{"formula": "rutile MgF2", "sg": "P42/mnm", "case": "Er on Mg's site", "xc": "r²SCAN", "remark": "this charge state isn't settled", "distance from the Er atom to its nearest neighbour, F (charge 0) [Å]": 2.14, "displacement of the Er atom from the lattice site (charge 0) [Å]": 0.01}